We ran r²SCAN on C substituting for Si at the coincidence interface of C54 TiSi2(001) with Si-terminated 3C-SiC(111) (substituting for Si 0.7 Å from the interface plane, one solute atom per 0.59 nm², matched at 3:7 surface cells, rotated by 10.7°, SiC strained by 1.6% and 1%, with a the shortest axis and c the longest) (remark: not checked against measurements; an idealized interface, with no sites tried inside the SiC; the solute relaxes over 1 Å off that site) and found that its E_seg relative to a substitutional site in bulk TiSi₂ (negative if bound) is -1.48 eV.

We ran GGA-PBEsol on Ti substituting for Si at the coincidence interface of C54 TiSi2(001) with Ti-terminated TiN(111) (one antisite atom per 1.38 nm², matched at 7:19 surface cells, rotated by 4.2°, TiN strained by -3.1% and -3.6%, with a the shortest axis and c the longest) (remark: not checked against measurements; an idealized interface, with no sites tried inside the TiN; a lower, rearranged form isn't counted; the host has moments that may be an artifact; the interface was relaxed in a higher electronic state) and found that its E_seg,min (from a substitutional site in bulk TiSi₂, negative if bound) is -0.80 eV.